With PBEsol, we obtain for B₄C₂SSe (I4̄, no. 82) an E_onset (α = 10 μm⁻¹) of 3.914 eV, a R(589 nm) of 26.37 %, an index of refraction at 589 nm of 3.111, an Im(ñ) at 589 nm of 0.011, an index of refraction at 193 nm of 3.726 and an Im(ñ) at 193 nm of 2.667.
With HSE06, we obtain for the (100) surface of PtSSn (Pca2₁, no. 29) (film thickness 12.2 Å) a theoretical bandgap energy of 0.49 eV.
Calculations on a neutral P vacancy in SrInP (P3m1) (27-atom cell) with r2SCAN+rVV10 (remark: doubtful) yield a total magnetization of the cell of 0.244 μ_B and a max. atomic spin moment m_s of 0.011 μ_B.
With r2SCAN, we obtain for a neutral Pt vacancy (next to 2 Al and 10 Pt) in Pt5Al (P-62m) (36-atom cell) an average nearest-neighbor outward relaxation at the defect site of -0.058 Å and a maximum host-atom displacement of 0.073 Å.
Calculations on a (0001)-cut slab of Ge₃N₄ (thickness ≈ 8 Å, As substituted for the outermost N) with r2SCAN yield an electron affinity (EA) of 4.59 eV.
With LDA, we obtain for the (100) surface of Ag₃In (I4/mmm, no. 139) (film thickness 6.2 Å) an electronic density of states near the Fermi level (within about 0.2 eV) of 0.335 states/eV per atom.
With r2SCAN, we obtain for Cd₂HgTe₃ (Pmn2₁, no. 31) a volume per atom of 35.3 Å³ per atom.
Calculations on the (112̄0) surface of Al₂Ge₂La (P3̄m1, no. 164) (film thickness 6.4 Å) with PBEsol yield an electron work function of 3.69 eV.